DFT results

reaction Al(iPr-amd)(C2H5)2* → Al(iPr-amd)(C2H5)* + C2H5* on Al/Cu-terminated η2-CuAl(001) (axes b < c < a), iPr-amd: N,N'-diisopropylacetamidinate / rev-vdW-DF2 (remark: the barrier may be too low, as DFT didn't follow the whole path) / d_TS(Al-C), breaking bond: 2.81 Å / ν‡ (magnitude of the imaginary frequency, fixed slab): 47 1/cm / net Bader charge on the adsorbate in the activated complex: -0.50 e / change in forward activation energy on including zero-point energy: 0.04 eV
reaction Al(CH3CH(CH2)CH3)(iPr-amd)* → Al(iPr-amd)* + CH3CH(CH2)CH3* on Al-terminated NiAl(100), iPr-amd: N,N'-diisopropylacetamidinate / rev-vdW-DF2 / d_TS(Al-C), breaking bond: 2.43 Å / ν‡ (magnitude of the imaginary frequency, fixed slab): 506 1/cm / change in forward activation energy on including zero-point energy: -0.07 eV
the reaction Al(CH3)2ClI* → Al(CH3)ClI* + CH3* on Al/Cu-terminated θ-CuAl2(101) / rev-vdW-DF2 (remark: an earlier saddle may be higher) / d_TS(Al-C), breaking bond: 3.63 Å / ν‡ (magnitude of the imaginary frequency, fixed slab): 21 1/cm / net Bader charge on the adsorbate in the activated complex: -0.73 e / change in forward activation energy on including zero-point energy: -0.01 eV